First-principles data

Crystal  Space group  System  Method  Result
ZnLiNaTe₂  P3m1  +3% biaxial strain parallel to (0001)  GLLB-SC  me* 0.14 mₑ
MnPtSeS3  Cm  -  rev-vdW-DF2  E_form -0.51 eV per atom